Relaxed structures from a DFT study of Zn on Si's site near the interface of amorphous SiO2 on amorphous InGaZnO4

They can include metastable forms and reference structures, such as a clean host or a free molecule. Learned potentials proposed many of the starting structures, and made any amorphous part.

A periodic cell (Ga20In20O150Si34Zn21, charge +2), relaxed in r2SCAN:
245
Lattice="11 0 0 0 11 0 0 0 26.3236" pbc="T T T"
O 7.445 9.89 0.038
O 6.723 4.541 0.096
O 4.621 10.204 0.061
Si 9.108 10.12 0.167
O 6.478 1.871 0.357
O 4.398 3.767 0.382
Zn 8.614 2.244 0.641
O 1.392 7.459 0.568
Ga 6.166 0.104 0.704
O 9.368 0.558 0.747
Zn 0.285 5.765 0.661
O 2.105 2.304 0.772
In 5.161 5.795 0.865
O 9.337 6.109 0.916
O 1.94 10.288 0.875
O 6.266 7.613 1.236
O 9.754 9.014 1.217
Ga 0.6 8.728 1.768
In 8.315 7.517 1.902
Zn 2.945 3.772 1.966
O 8.984 3.292 2.222
O 1.025 4.636 2.164
In 1.929 0.864 2.336
Zn 5.053 8.95 2.543
O 6.115 10.65 2.472
O 4.349 5.233 2.693
O 3.216 8.196 2.682
Ga 10.683 3.495 2.863
O 0.007 7.369 3.033
O 0.328 1.831 3.22
O 6.012 2.706 3.177
O 0.839 9.973 3.204
O 3.536 10.835 3.301
Zn 7.883 2.396 3.5
O 3.086 2.484 3.466
O 8.146 8.479 3.713
Ga 5.649 4.399 3.784
O 7.079 5.576 3.916
Zn 0.875 5.816 3.869
Zn 3.86 6.79 3.85
Ga 2.502 9.435 3.874
Zn 7.488 10.264 3.88
In 5.04 1.057 4.016
O 8.599 0.789 4.298
O 5.28 8.066 4.39
O 10.463 4.417 4.521
In 10.7 0.556 4.735
In 10.039 8.12 4.715
O 2.464 6.075 4.943
Zn 6.933 7.313 5.045
Ga 2.622 2.208 5.234
In 8.51 4.85 5.338
O 6.23 10.816 5.299
O 4.827 4.545 5.446
O 1.704 0.658 5.483
O 7.332 3.121 5.583
O 2.681 8.973 5.622
O 8.69 6.875 5.828
O 10.454 9.793 5.767
O 4.317 1.832 5.922
Zn 5.1 9.265 5.997
O 0.248 6.984 6.081
Ga 3.235 4.963 6.324
In 7.95 1.196 6.392
O 10.113 1.837 6.364
O 1.936 3.555 6.358
Zn 10.94 3.612 6.399
Ga 1.954 7.504 6.484
Ga 5.707 3.5 6.751
O 6.31 7.907 7.003
In 2.064 10.478 7.185
O 9.5 4.743 7.301
O 3.106 6.409 7.437
Ga 10.055 6.6 7.481
O 6.189 1.821 7.63
O 4.291 10.12 7.561
O 8.189 10.532 7.629
Ga 4.562 0.945 7.684
O 6.639 4.902 7.689
Zn 10.071 9.794 7.652
O 4.069 3.894 7.916
Ga 7.572 8.827 7.97
O 1.627 8.624 8.139
O 2.803 1.236 8.255
O 9.268 8.088 8.283
Zn 10.393 1.629 8.372
Ga 2.438 3.021 8.442
Zn 5.703 6.576 8.405
O 8.544 2.221 8.507
O 0.367 10.969 8.452
Ga 8.016 4.03 8.619
O 0.592 3.222 8.77
O 0.424 6.133 8.751
Ga 6.891 1.452 9.426
In 2.326 6.958 9.383
O 4.39 7.622 9.504
O 5.101 0.688 9.697
Ga 10.814 4.671 9.655
O 6.88 9.036 9.675
In 4.798 9.6 9.754
Zn 4.89 4.103 9.854
O 8.979 4.928 9.943
Zn 0.965 9.649 9.936
O 6.674 3.284 9.952
O 3.171 3.058 10.253
O 6.273 6.061 10.468
O 3.495 5.578 10.622
O 2.869 10.12 10.731
O 10.361 10.343 10.836
O 7.714 0.702 10.91
In 3.156 1.132 10.934
In 8.407 9.63 10.937
O 1.4 8.023 11.059
Ga 7.945 5.863 11.225
O 0.564 4.998 11.319
Ga 4.782 6.746 11.341
O 9.799 2.542 11.418
Zn 2.39 4.271 11.546
O 8.968 7.333 11.667
Ga 10.607 0.918 11.81
In 7.774 2.701 11.827
O 1.3 1.626 11.956
O 4.778 8.508 12.049
In 0.143 6.937 12.319
O 5.745 2.552 12.383
Zn 10.637 3.847 12.603
O 7.627 4.684 12.617
In 2.706 8.963 12.703
O 7.589 9.503 12.858
O 3.623 1.124 13.027
O 4.523 5.759 13.193
O 9.933 0.072 13.381
O 2.153 6.909 13.42
Si 5.11 1.562 13.539
O 2.413 4.196 13.489
Ga 5.771 9.226 13.525
O 10.254 5.522 13.625
Zn 8.518 7.918 13.563
O 5.952 0.174 13.677
Zn 7.927 0.247 13.721
O 10.415 8.412 13.687
O 1.383 10.198 13.735
In 5.948 4.254 13.883
Si 3.044 5.651 13.946
In 1.931 2.03 13.993
O 8.242 2.139 14.027
O 10.89 2.703 14.136
Si 10.85 9.911 14.121
O 6.65 7.757 14.396
O 4.08 9.282 14.474
O 5.036 2.579 14.775
Si 9.504 2.576 14.974
Si 9.777 5.482 15.158
O 8.654 6.645 15.426
O 9.153 4.056 15.558
O 6.307 5.312 15.559
O 3.17 5.659 15.604
Si 6.993 6.732 15.621
O 10.413 10.059 15.69
O 2.14 2.102 15.988
Si 4.059 9.746 16.041
O 0.101 5.761 16.087
O 9.777 1.589 16.22
O 5.417 10.589 16.267
O 7.944 10.809 16.4
O 2.776 10.6 16.5
Si 9.548 0.043 16.628
O 6.638 7.407 17.044
O 4.189 8.466 17.006
O 4.334 3.806 17.132
Si 3.592 5.191 17.073
Si 6.562 0.251 17.165
Si 2.511 1.078 17.151
O 6.342 1.855 17.229
Si 0.409 5.675 17.634
Si 5.249 7.597 17.849
Si 5.044 2.571 17.9
O 3.847 1.486 18.016
O 2.01 5.002 18.01
O 4.387 6.215 18.024
O 1.307 1.025 18.239
O 9.967 10.805 18.162
O 0.522 7.143 18.279
O 10.384 4.705 18.406
O 6.554 10.695 18.683
Si 10.942 0.763 19.039
O 5.735 8.258 19.244
O 10.071 2.128 19.274
O 5.607 3.152 19.318
O 2.583 8.395 19.481
Si 10.334 3.655 19.667
Si 1.217 7.564 19.683
Si 2.014 4.707 19.779
Si 5.898 9.782 19.835
O 0.874 3.678 20.191
O 3.381 4.073 20.169
O 4.368 10.195 20.216
O 1.653 6.146 20.395
O 0.278 0.072 20.45
Si 4.957 3.975 20.539
O 0.222 8.422 20.606
O 5.449 5.505 20.694
O 9.28 4.214 20.756
Si 3.387 9.037 20.761
O 6.739 9.915 21.193
Si 0.646 9.809 21.38
O 4.211 7.841 21.49
O 2.239 9.699 21.695
O 5.064 3.152 21.915
Si 5.243 6.636 21.864
O 6.758 7.167 22.123
Si 8.893 4.025 22.319
O 7.596 3.096 22.479
Si 6.727 10.431 22.747
O 10.857 9.938 22.759
O 6.095 0.925 22.851
Si 6.147 2.525 22.94
O 10.194 3.423 23.061
O 8.57 5.452 23.101
O 9.057 8.063 23.087
O 8.303 10.603 23.126
O 4.711 5.922 23.195
Si 7.896 6.965 23.223
Si 9.485 9.579 23.504
O 2.079 3.75 23.595
Zn 3.023 5.421 23.583
O 5.969 9.416 23.727
O 5.758 3.02 24.436
O 2.817 3.192 24.611
O 1.925 6.453 24.617
Si 10.42 3.346 24.671
O 7.367 6.928 24.782
O 0.432 2.131 25.031
O 2.744 0.671 25.118
O 2.669 9.014 25.065
O 9.777 9.7 25.081
O 8.902 3.122 25.277
O 10.763 4.788 25.336
Si 1.957 2.018 25.526
In 5.911 8.434 25.5
In 8.522 5.239 25.59
Si 2.508 7.505 25.651
Si 5.781 3.226 26.038
O 4.1 7.157 26.026
Si 3 10.306 25.966

A periodic cell (Ga20In20O150Si34Zn21, charge +1, net moment 1 μB), relaxed in r2SCAN:
245
Lattice="11 0 0 0 11 0 0 0 26.3236" pbc="T T T"
O 6.772 4.524 0.021
O 4.717 10.218 0.027
O 7.578 9.917 0.122
Si 9.264 10.123 0.189
O 6.582 1.86 0.349
O 4.481 3.725 0.437
O 1.455 7.462 0.542
Zn 8.679 2.206 0.628
Zn 0.346 5.79 0.621
Ga 6.244 0.097 0.707
O 9.586 0.588 0.677
O 2.064 2.408 0.773
In 5.222 5.783 0.833
O 9.421 6.08 0.927
O 2.084 10.4 0.882
O 6.471 7.464 1.052
O 9.914 9.027 1.222
In 8.451 7.592 1.836
Ga 0.867 8.67 1.933
Zn 2.91 3.852 2.005
O 8.973 3.277 2.203
O 1.004 4.697 2.2
In 1.866 0.945 2.301
O 6.026 10.749 2.477
O 4.255 5.354 2.652
Zn 4.609 9.332 2.724
O 2.7 8.411 2.842
Ga 10.635 3.579 2.882
O 10.952 7.423 3.098
O 5.959 2.817 3.152
O 0.707 10.191 3.179
O 0.385 1.983 3.35
O 3.496 10.88 3.381
O 3.085 2.499 3.456
Zn 7.823 2.477 3.501
O 8.095 8.515 3.656
Ga 5.532 4.495 3.767
Zn 3.64 6.944 3.754
O 6.985 5.614 3.915
Zn 0.777 5.866 3.931
Zn 7.385 10.277 3.864
In 5.014 1.179 4.021
Ga 2.23 9.765 4.169
O 8.516 0.818 4.255
O 5.103 8.176 4.279
O 10.336 4.497 4.525
In 10.601 0.579 4.686
In 9.918 8.139 4.756
Zn 6.799 7.378 4.895
O 2.397 6.1 4.95
Ga 2.527 2.181 5.204
O 6.14 10.858 5.285
O 1.709 0.537 5.42
O 4.744 4.557 5.442
In 8.377 4.926 5.38
O 7.266 3.138 5.578
O 2.63 8.978 5.74
O 10.484 9.803 5.761
O 4.232 1.865 5.925
O 8.564 6.943 5.857
Zn 5.007 9.292 5.978
O 0.165 6.987 6.106
O 10.078 1.84 6.333
O 1.845 3.536 6.304
Ga 3.143 4.957 6.297
In 7.898 1.219 6.374
Zn 10.841 3.632 6.35
Ga 1.865 7.496 6.536
Ga 5.625 3.502 6.735
O 6.191 7.928 6.958
O 9.421 4.762 7.304
In 1.984 10.47 7.272
O 3.002 6.365 7.461
Ga 9.98 6.613 7.51
O 8.133 10.506 7.532
O 6.118 1.828 7.618
Zn 10.008 9.807 7.64
O 4.231 10.135 7.582
Ga 4.492 0.959 7.671
O 6.571 4.903 7.672
O 3.991 3.889 7.909
Ga 7.493 8.814 7.901
O 2.731 1.247 8.233
O 1.559 8.599 8.199
O 9.19 8.104 8.298
Zn 10.339 1.639 8.357
Zn 5.635 6.585 8.359
O 8.473 2.217 8.471
Ga 2.374 3.023 8.454
O 0.292 10.969 8.469
Ga 7.952 4.026 8.607
O 0.538 3.23 8.764
O 0.344 6.145 8.787
Ga 6.816 1.465 9.412
In 2.275 6.936 9.413
O 4.343 7.607 9.501
O 6.822 9.061 9.62
O 5.03 0.703 9.696
Ga 10.764 4.661 9.668
In 4.745 9.598 9.723
Zn 4.829 4.095 9.842
O 6.612 3.294 9.942
O 8.931 4.877 9.954
Zn 0.913 9.624 9.976
O 3.116 3.038 10.258
O 6.268 6.08 10.461
O 3.48 5.553 10.632
O 2.839 10.104 10.738
O 7.663 0.706 10.867
In 8.35 9.656 10.874
O 10.316 10.31 10.882
In 3.138 1.115 10.957
O 1.392 7.986 11.101
Ga 7.921 5.838 11.232
O 0.536 4.966 11.328
Ga 4.771 6.737 11.322
O 9.771 2.502 11.441
Zn 2.362 4.255 11.559
O 8.972 7.284 11.668
Ga 10.585 0.883 11.836
In 7.742 2.676 11.81
O 1.279 1.594 11.977
O 4.763 8.487 12.048
In 0.121 6.902 12.336
O 5.725 2.527 12.388
Zn 10.603 3.812 12.613
O 7.609 4.651 12.618
In 2.697 8.921 12.705
O 7.571 9.496 12.808
O 3.613 1.104 13.048
O 4.52 5.738 13.198
O 9.936 0.053 13.433
O 2.414 4.171 13.5
O 2.143 6.878 13.451
Zn 8.512 7.922 13.519
Ga 5.775 9.206 13.506
Si 5.105 1.544 13.554
O 10.248 5.483 13.648
O 5.945 0.153 13.689
Zn 7.924 0.226 13.711
O 10.402 8.382 13.708
O 1.386 10.154 13.742
In 5.936 4.227 13.888
In 1.923 2.016 14.001
O 8.238 2.117 14.045
Si 3.047 5.626 13.954
Si 10.856 9.877 14.137
O 10.889 2.681 14.157
O 6.687 7.747 14.388
O 4.099 9.234 14.481
O 5.037 2.552 14.797
Si 9.501 2.542 14.992
Si 9.784 5.448 15.182
O 8.671 6.609 15.465
O 9.164 4.021 15.594
O 6.305 5.308 15.554
O 3.189 5.626 15.614
Si 7.014 6.716 15.614
O 10.458 10.019 15.719
O 2.159 2.089 15.995
Si 4.086 9.709 16.04
O 0.123 5.729 16.098
O 9.785 1.55 16.236
O 5.45 10.538 16.276
O 7.978 10.748 16.417
O 2.807 10.58 16.478
Si 9.58 0 16.642
O 6.653 7.404 17.031
O 4.196 8.444 17.03
Si 2.547 1.052 17.137
O 4.375 3.777 17.139
Si 3.634 5.16 17.075
Si 6.596 0.205 17.165
O 6.383 1.812 17.215
Si 0.453 5.637 17.639
Si 5.086 2.53 17.884
Si 5.274 7.575 17.85
O 3.886 1.45 18.002
O 2.055 4.968 18.018
O 4.425 6.186 18.026
O 1.352 0.979 18.231
O 10.006 10.756 18.176
O 0.567 7.102 18.295
O 10.439 4.654 18.409
O 6.584 10.669 18.69
Si 10.997 0.707 19.039
O 5.779 8.224 19.246
O 10.127 2.069 19.275
O 5.651 3.098 19.305
O 2.648 8.321 19.506
Si 10.393 3.596 19.66
Si 1.266 7.515 19.701
Si 2.064 4.665 19.784
Si 5.95 9.745 19.844
O 0.935 3.617 20.183
O 3.443 4.063 20.179
O 4.421 10.138 20.245
O 0.369 0.024 20.445
O 1.677 6.091 20.412
Si 5.025 3.937 20.527
O 0.282 8.387 20.622
O 9.321 4.141 20.733
O 5.556 5.455 20.655
Si 3.461 8.959 20.783
O 6.808 9.885 21.19
Si 0.728 9.771 21.391
O 4.292 7.761 21.506
O 2.316 9.627 21.715
Si 5.381 6.58 21.842
O 5.123 3.105 21.898
O 6.885 7.158 22.047
Si 8.953 3.996 22.304
O 7.641 3.097 22.518
Si 6.819 10.409 22.743
O 6.172 0.896 22.837
O 10.952 9.945 22.77
Si 6.193 2.496 22.949
O 10.258 3.393 23.041
O 8.688 5.449 23.023
O 9.166 8.065 23.015
O 8.398 10.599 23.095
O 4.925 5.835 23.177
Si 8.019 6.952 23.158
O 2.399 3.679 23.507
Si 9.571 9.568 23.491
Zn 3.184 5.592 23.583
O 6.09 9.39 23.741
O 5.738 2.944 24.44
O 1.98 6.559 24.52
Si 10.461 3.336 24.657
O 7.503 6.913 24.711
O 2.782 3.458 24.771
O 0.521 2.135 24.944
O 2.882 0.79 25.127
O 2.713 9.09 25.073
O 9.831 9.658 25.069
O 8.957 3.111 25.266
O 10.838 4.769 25.31
Si 2.011 2.084 25.534
In 6.055 8.404 25.512
In 8.585 5.244 25.603
Si 2.55 7.556 25.617
Si 3.102 10.383 25.95
Si 5.84 3.197 26.04
O 4.134 7.182 26.019

A periodic cell (Ga20In20O150Si34Zn21, charge +1, net moment 1 μB), relaxed in r2SCAN:
245
Lattice="11 0 0 0 11 0 0 0 26.3236" pbc="T T T"
O 4.334 3.106 0.076
Si 9.513 10.286 0.148
O 6.672 1.757 0.241
O 6.556 4.448 0.171
O 7.887 10.152 0.374
O 4.522 10.306 0.457
Zn 8.688 2.129 0.617
Zn 0.228 5.906 0.559
O 10.035 0.732 0.687
O 1.486 7.393 0.658
O 6.536 7.598 0.693
Ga 6.248 10.988 0.724
O 1.955 2.392 0.932
O 1.806 10.273 0.883
O 9.323 6.185 1.023
O 10.159 9.123 1.087
In 5.461 5.95 1.339
In 8.422 7.949 1.457
In 0.859 0.867 1.832
Ga 0.906 8.689 1.948
O 8.816 3.307 2.127
Zn 2.403 3.885 2.188
O 0.672 4.794 2.204
O 3.784 5.365 2.482
O 6.05 10.795 2.532
Zn 4.414 9.576 2.571
O 2.621 8.623 2.872
Ga 10.38 3.684 2.958
O 5.738 2.776 3.105
O 10.959 7.572 3.181
O 6.315 5.575 3.259
O 0.516 10.319 3.27
O 3.41 0.137 3.41
O 0.306 2.144 3.381
O 8.04 8.625 3.362
Zn 7.602 2.697 3.476
Ga 4.864 4.304 3.697
Zn 3.453 7.056 3.679
O 3.147 3.172 3.81
Zn 7.489 10.386 3.81
Zn 0.618 5.938 3.918
In 5.069 1.103 4.095
O 8.456 1.036 4.175
Zn 6.636 7.296 4.186
O 4.971 8.278 4.187
Ga 2.151 10.054 4.158
O 10.165 4.584 4.596
In 10.522 0.694 4.741
In 9.695 8.182 4.702
O 2.25 6.185 4.947
Ga 2.525 2.238 5.229
O 8.132 6.944 5.377
O 6.277 10.857 5.357
O 1.612 0.657 5.49
O 7.178 3.217 5.5
O 4.746 4.748 5.509
In 8.214 4.982 5.62
O 2.353 9.093 5.692
O 9.784 9.975 5.705
O 4.237 1.881 5.964
Zn 5.16 9.234 5.959
O 10.955 7.154 6.164
In 7.856 1.222 6.319
O 9.982 1.965 6.343
Ga 3.083 5.036 6.268
O 1.83 3.575 6.427
Zn 10.815 3.745 6.353
Ga 1.737 7.552 6.462
Ga 5.572 3.551 6.73
O 6.197 8.049 7.157
In 2.064 10.498 7.309
O 9.448 4.912 7.357
O 2.843 6.419 7.422
O 4.245 10.15 7.504
O 6.178 1.916 7.598
Zn 9.943 9.916 7.628
Ga 4.588 0.96 7.697
O 6.656 4.91 7.651
Ga 10.086 6.676 7.731
O 4.029 3.953 7.931
O 7.962 10.769 7.929
Ga 7.458 8.967 8.055
O 9.158 8.192 8.23
O 1.52 8.626 8.227
O 2.815 1.269 8.329
Zn 10.383 1.706 8.317
O 0.299 0.026 8.353
Ga 2.403 3.074 8.422
Zn 5.772 6.619 8.411
O 8.556 2.296 8.564
Ga 7.922 4.031 8.72
O 0.57 3.242 8.816
O 0.357 6.158 8.956
Ga 7.031 1.306 9.347
In 2.32 6.962 9.408
O 4.372 7.614 9.49
O 5.18 0.65 9.636
In 4.8 9.583 9.746
Zn 4.863 4.077 9.83
Ga 10.785 4.605 9.78
O 6.865 9.012 9.813
Zn 0.916 9.579 9.938
O 6.626 3.22 9.988
O 8.954 4.931 9.981
O 3.155 3.059 10.253
O 6.319 6.086 10.417
O 3.518 5.56 10.581
O 2.876 10.088 10.691
O 10.316 10.325 10.729
In 3.088 1.105 10.78
O 7.77 0.718 10.985
In 8.413 9.583 11.031
O 1.441 8.012 11.12
Ga 7.961 5.91 11.238
Ga 4.806 6.745 11.287
O 9.86 2.621 11.42
O 0.617 4.95 11.384
Zn 2.475 4.26 11.595
Ga 10.53 0.913 11.662
O 9.011 7.337 11.698
In 7.827 2.722 11.797
O 1.265 1.5 11.867
O 4.816 8.509 12.038
In 0.247 6.866 12.372
O 5.765 2.605 12.487
O 7.666 4.691 12.592
Zn 10.805 3.792 12.727
In 2.754 8.957 12.702
O 3.637 1.059 12.892
O 7.648 9.455 12.974
O 4.623 5.775 13.05
O 9.962 0.062 13.274
O 2.258 6.943 13.433
Si 5.086 1.451 13.457
O 2.493 4.244 13.492
O 5.951 0.118 13.629
Zn 8.615 7.861 13.622
O 10.526 8.418 13.622
Ga 5.811 9.13 13.55
Zn 7.944 0.249 13.698
O 10.377 5.483 13.7
O 1.421 10.281 13.77
In 1.802 1.547 13.927
In 6.018 4.374 13.853
Si 3.171 5.671 13.902
O 8.274 2.121 14.012
Si 10.856 9.927 14.06
O 10.942 2.58 14.205
O 6.655 7.644 14.393
O 4.121 9.21 14.502
O 5.112 2.576 14.647
Si 9.517 2.53 15.006
Si 9.88 5.452 15.236
O 8.751 6.652 15.368
O 3.596 5.717 15.466
O 9.202 4.024 15.55
O 6.51 5.217 15.583
Si 7.1 6.683 15.633
O 10.357 10.046 15.595
O 2.476 1.863 15.778
Si 4.131 9.618 16.093
O 9.716 1.524 16.249
O 0.098 5.726 16.238
O 5.429 10.569 16.251
O 7.929 10.71 16.476
O 2.83 10.411 16.598
Si 9.53 10.964 16.631
O 4.499 3.702 16.916
Si 3.735 5.115 16.97
Si 2.621 0.961 17.093
O 6.801 7.365 17.054
O 4.349 8.359 17.058
Si 6.55 0.172 17.229
O 6.374 1.78 17.298
O 2.245 4.951 17.564
Si 0.69 5.347 17.692
Si 5.065 2.56 17.896
Si 5.403 7.446 17.877
O 1.299 0.999 18.009
O 3.879 1.45 18.015
O 4.639 6.032 17.967
O 10.053 10.602 18.097
O 10.857 4.128 18.344
O 0.515 6.659 18.614
O 6.468 10.577 18.726
Si 0.09 0.518 18.95
O 5.53 3.239 19.291
O 5.86 8.081 19.294
O 10.205 1.787 19.393
Si 10.625 3.303 19.716
O 2.591 7.793 19.751
Si 5.809 9.623 19.849
Si 1.158 7.065 20.03
O 4.219 9.886 20.062
O 0.653 10.705 20.2
O 3.33 4.163 20.291
O 0.96 3.225 20.607
Si 4.885 3.943 20.596
O 9.422 3.971 20.572
O 0.209 8.158 20.761
Si 3.385 8.719 20.819
O 5.529 5.387 20.997
O 1.355 5.778 20.974
Si 2.001 4.293 21.228
Si 0.738 9.582 21.341
O 6.521 9.846 21.265
O 4.393 7.77 21.649
O 2.289 9.405 21.79
O 5.136 2.959 21.854
Si 5.447 6.616 22.041
Si 9.026 3.912 22.125
O 6.947 7.238 22.174
O 7.729 2.973 22.334
O 8.78 5.42 22.649
O 10.869 10.036 22.602
O 2.359 4.05 22.748
Si 6.29 2.432 22.831
Si 6.696 10.315 22.815
O 6.163 0.842 22.965
O 10.261 3.373 23.026
O 8.299 10.438 23.018
Si 8.2 6.835 23.11
O 9.304 8.002 23.182
Si 9.582 9.583 23.431
O 4.998 6.179 23.558
Zn 3.227 5.319 23.753
O 6.021 9.407 23.961
O 6.025 3.072 24.309
Si 10.544 3.501 24.609
O 2.082 6.474 24.643
O 7.635 6.617 24.634
O 0.823 2.547 24.92
In 5.745 7.68 25.001
O 9.928 9.943 24.969
O 10.663 4.996 25.231
O 2.858 8.987 25.249
O 2.795 0.759 25.308
O 9.091 3.089 25.328
O 3.386 3.392 25.291
Si 2.212 2.233 25.655
In 8.5 5.124 25.827
Si 2.61 7.434 25.765
Si 5.934 3.065 25.89
Si 3.014 10.348 26.106
O 4.131 6.968 26.251

A periodic cell (Ga20In20O150Si34Zn21), relaxed in r2SCAN:
245
Lattice="11 0 0 0 11 0 0 0 26.3236" pbc="T T T"
O 6.822 4.504 0.048
O 7.555 9.84 0.148
O 4.711 10.229 0.142
Si 9.238 10.047 0.211
O 6.636 1.843 0.31
Zn 9.062 2.192 0.284
O 4.513 3.701 0.376
O 1.504 7.5 0.516
Zn 0.363 5.872 0.649
Ga 6.289 0.112 0.715
O 9.505 0.493 0.785
In 5.206 5.745 0.764
O 2.137 2.399 0.895
O 2.061 10.369 0.927
O 9.419 6.061 1.029
O 6.374 7.474 1.121
O 9.911 8.96 1.226
In 8.37 7.571 1.828
Ga 0.935 8.704 1.895
O 9.158 3.215 1.979
Zn 2.963 3.848 2.026
O 1.072 4.728 2.2
In 1.939 0.933 2.36
O 6.094 10.782 2.5
O 4.315 5.321 2.644
Zn 4.692 9.325 2.684
Ga 10.718 3.578 2.832
O 2.802 8.401 2.817
Zn 7.923 2.355 3.11
O 0.092 7.456 3.111
O 6.07 2.804 3.164
O 0.764 10.185 3.212
O 0.478 2.014 3.408
O 3.563 10.867 3.417
O 3.186 2.503 3.503
Zn 3.722 6.927 3.736
O 8.123 8.511 3.66
Ga 5.601 4.478 3.766
O 7.034 5.62 3.9
Zn 0.851 5.866 3.908
Zn 7.462 10.291 3.857
In 5.076 1.192 4.045
Ga 2.306 9.706 4.143
O 8.56 0.875 4.189
O 5.157 8.192 4.296
O 10.372 4.488 4.484
In 10.638 0.588 4.683
In 9.967 8.126 4.713
Zn 6.848 7.375 4.908
O 2.459 6.114 4.952
Ga 2.564 2.176 5.222
In 8.425 4.888 5.335
O 6.231 10.88 5.304
O 4.788 4.552 5.44
O 1.722 0.552 5.456
O 7.26 3.183 5.683
O 2.653 8.982 5.75
O 10.389 9.823 5.735
O 8.621 6.911 5.837
O 4.26 1.841 5.953
Zn 5.067 9.313 5.975
O 0.204 7.002 6.099
In 7.904 1.243 6.327
O 10.084 1.851 6.325
O 1.878 3.543 6.316
Zn 10.871 3.634 6.318
Ga 3.187 4.959 6.292
Ga 1.904 7.491 6.531
Ga 5.671 3.53 6.768
O 6.238 7.946 6.962
O 9.452 4.761 7.299
In 2.026 10.479 7.276
O 3.025 6.359 7.47
Ga 9.984 6.626 7.472
O 6.144 1.832 7.649
Zn 10.012 9.842 7.624
O 4.272 10.141 7.582
O 8.132 10.571 7.592
Ga 4.525 0.968 7.692
O 6.568 4.938 7.747
O 4.018 3.892 7.915
Ga 7.518 8.855 7.907
O 1.598 8.61 8.204
O 2.765 1.247 8.281
Zn 10.362 1.653 8.34
O 9.211 8.127 8.275
Zn 5.662 6.617 8.377
O 8.511 2.236 8.496
Ga 2.401 3.033 8.455
O 0.316 10.979 8.454
Ga 7.98 4.036 8.604
O 0.567 3.238 8.776
O 0.347 6.17 8.778
Ga 6.873 1.451 9.406
In 2.284 6.941 9.412
O 4.358 7.615 9.51
Ga 10.776 4.68 9.648
O 6.839 9.039 9.632
O 5.066 0.693 9.722
In 4.764 9.602 9.731
Zn 4.868 4.108 9.838
O 6.642 3.283 9.958
O 8.945 4.895 9.958
Zn 0.928 9.626 9.956
O 3.149 3.053 10.264
O 6.26 6.069 10.495
O 3.475 5.57 10.639
O 2.848 10.107 10.742
O 7.691 0.693 10.89
In 3.153 1.121 10.936
In 8.369 9.633 10.881
O 10.33 10.303 10.868
O 1.396 7.994 11.103
Ga 7.924 5.837 11.239
O 0.543 4.974 11.319
Ga 4.765 6.741 11.338
O 9.779 2.508 11.439
Zn 2.369 4.258 11.555
O 8.968 7.293 11.67
Ga 10.587 0.884 11.811
In 7.749 2.686 11.803
O 1.284 1.589 11.963
O 4.758 8.487 12.065
In 0.123 6.904 12.328
O 5.734 2.521 12.397
Zn 10.621 3.812 12.604
O 7.613 4.655 12.63
In 2.69 8.933 12.703
O 7.563 9.484 12.811
O 3.614 1.098 13.039
O 4.51 5.732 13.208
O 9.932 0.055 13.409
O 2.4 4.167 13.5
O 2.136 6.878 13.451
Zn 8.506 7.917 13.531
Ga 5.766 9.205 13.523
Si 5.101 1.538 13.556
O 10.24 5.485 13.634
O 5.94 0.147 13.701
Zn 7.918 0.233 13.656
O 10.4 8.385 13.699
O 1.378 10.164 13.755
In 5.93 4.22 13.886
In 1.918 1.995 13.993
O 8.232 2.114 14.03
Si 3.033 5.622 13.957
Si 10.843 9.882 14.13
O 10.886 2.677 14.153
O 6.676 7.751 14.409
O 4.082 9.243 14.489
O 5.023 2.547 14.796
Si 9.493 2.537 14.978
Si 9.776 5.443 15.168
O 8.663 6.606 15.459
O 9.153 4.018 15.576
O 6.304 5.297 15.551
O 3.166 5.625 15.616
Si 7.005 6.708 15.624
O 10.419 10.018 15.704
O 2.13 2.049 15.992
O 0.118 5.72 16.079
Si 4.066 9.694 16.055
O 9.76 1.544 16.224
O 5.426 10.524 16.304
O 7.949 10.74 16.447
O 2.785 10.552 16.513
Si 9.549 10.997 16.639
O 6.641 7.376 17.049
O 4.182 8.408 17.015
O 4.34 3.761 17.113
Si 3.601 5.147 17.077
Si 6.569 0.193 17.197
Si 2.521 1.033 17.154
O 6.353 1.8 17.229
Si 0.433 5.624 17.624
Si 5.057 2.533 17.885
Si 5.254 7.551 17.86
O 3.859 1.449 18.01
O 2.03 4.953 18.009
O 4.402 6.163 18.029
O 9.989 10.75 18.166
O 1.329 0.971 18.253
O 0.542 7.091 18.275
O 10.404 4.645 18.372
O 6.553 10.66 18.724
Si 10.958 0.71 19.044
O 5.741 8.216 19.249
O 10.085 2.073 19.253
O 5.624 3.135 19.285
O 2.598 8.341 19.489
Si 10.339 3.604 19.642
Si 1.232 7.509 19.685
Si 2.033 4.649 19.789
Si 5.906 9.726 19.869
O 0.882 3.62 20.163
O 3.4 4.014 20.175
O 4.376 10.136 20.246
O 1.659 6.088 20.391
O 0.283 0.021 20.456
Si 4.989 3.944 20.529
O 0.231 8.373 20.594
O 9.254 4.165 20.685
O 5.471 5.477 20.66
Si 3.395 8.971 20.785
O 6.753 9.832 21.225
Si 0.654 9.755 21.383
O 4.197 7.775 21.511
O 2.243 9.654 21.695
O 5.152 3.091 21.871
Si 5.168 6.517 21.91
O 6.649 7.096 22.248
Si 8.945 4.002 22.282
O 7.688 3.018 22.469
O 6.128 0.884 22.817
O 10.868 9.878 22.758
Si 6.766 10.397 22.768
Si 6.221 2.484 22.921
O 10.34 3.508 22.912
O 8.592 5.439 22.985
O 9.012 8.051 23.019
O 4.538 5.688 23.102
O 8.344 10.596 23.116
Si 7.898 6.904 23.224
Si 9.489 9.531 23.497
Zn 2.799 5.332 23.594
O 1.576 3.77 23.725
O 6.034 9.422 23.803
O 5.828 2.968 24.411
O 1.935 6.748 24.39
Si 10.804 3.531 24.498
O 2.584 3.513 24.817
O 7.479 6.87 24.805
O 9.158 3.232 25.068
O 2.765 9.161 25.081
O 9.789 9.633 25.07
O 2.897 0.845 25.241
O 0.461 2.162 25.198
O 10.857 4.969 25.309
Si 2.559 7.605 25.543
In 6 8.395 25.547
Si 2.027 2.165 25.627
In 8.667 5.206 25.65
Si 5.901 3.18 26.016
O 4.132 7.173 25.962
Si 3.109 10.422 26.008
